First-principles data

At the r2SCAN meta-GGA level, L12 AlCu$_3$ (remark: doubtful: it includes the strain energy of another functional's geometry) shows an energy of mixing from Cu and Al in the Fm-3m structure of -190.5 meV/atom.